Computed values

formula; space group; case; method; result
trigonal ordered W0.25Mo0.75S0.75Se1.25; No. 156; +3% shear strain between [0001] and [1-100]; PET-MAD-S 1.6+D3(BJ) (machine-learned potential); "strain energy 0.480 meV per atom; shearing stress 0.003 GPa"
orthorhombic Ga3As2Sb; No. 20; -; GGA-PBEsol; ΔHf -0.23 eV per atom